| Formula | Space group | Case | Theory | Electron affinity [eV] | measured |
|---|---|---|---|---|---|
| SnPbSe$_{2}$ | R$\bar{3}$m, no. 166 | (11$\bar{2}$0) face, t$_{film}$ = 13.0 Å | DFT (PBE) | 3.82 | - |
| HfGeO$_{4}$ | Cmmm, no. 65 | (100) face, t$_{film}$ = 6.6 Å | DFT (PBE) | 6.50 | - |
| HfNbO4 (100) surface | Pmmn, No. 59 | 7.1 Å slab | PW91 | 3.22 | - |
| InS | P6$_{3}$/mmc, no. 194 | 2D sheet, 1L nanosheet | HSE06@PBE | 4.23 | - |
| rutile GeO$_{2}$ | P4$_{2}$/mnm, no. 136 | (001) face, t$_{film}$ = 5.8 Å | DFT (PBEsol) | 5.82 | - |
| β-Si3N4 | P63/m | (0001) surface, 4.4 Å film | r2SCAN+D3(BJ) | 4.30 | Si3N4 (amorphous): electron affinity 2 eV |
| InGaTe2 | - | Ge substituting for Ga in a sheet, 11.1% Ge | HSEsol | 4.38 | - |
| rock-salt SrO | - | (110) face, t$_{film}$ = 7.2 Å | DFT-LDA | 1.54 | SrO (Fm-3m): electron affinity 1 eV |
| SnCdPbTe$_{3}$ | P3m1, no. 156 | (11$\bar{2}$0) face, t$_{film}$ = 4.4 Å | DFT (PBEsol) | 4.11 | - |
| Cu2InAlO4 | P-3m1 | (11-20) surface, 7.8 Å film | HSEsol | 4.02 | - |
| NaHFCl | R3m | (11-20) surface, 4.1 Å film | DFT (PBE) | 2.17 | - |
| LiMgP | P$\bar{6}$2m, no. 189 | (10$\bar{1}$0) face, t$_{film}$ = 17.0 Å | DFT (PBEsol) | 3.51 | - |